Q: What does RPBE give for RhCo(11-20) surface [P-6m2] (film 8.0 angstroms in thickness)?
A: The total magnetic moment per atom is 1.37 Bohr magnetons per atom.